First-principles data

Q: What does DFT-r2SCAN give for the (1 0 -1) face of zirconium titanium palladium arsenide (Zr2TiPd4As4) (#6) (outermost layer half a plane of As, subsurface Pd, Pd, As and Pd)?
A: The work function is 4.8 eV.

Task: estimate the DFT-r2SCAN result for the (0001) face of barium rhodium ruthenium oxide (Ba3Rh2RuO9) (#160) (outermost layer half a plane of O, subsurface Ba).
Answer: work function 4.1 eV